| Compound | System | Method | d(Si–Si) for the bond to the leaving group [Å] | Magnitude of the unstable-mode frequency [cm⁻¹] |
|---|---|---|---|---|
| fourth transition state in the aqueous cleavage of the Si-Si bond of SiH3-SiH3 (a cluster model of silicon) by water (helped by ethylenediamine) | 3 further explicit waters, etchant at 1 mol/L, associative path; at this point: 2 H transfers | B3LYP-D4/C-PCM | 7.684 | 1357 |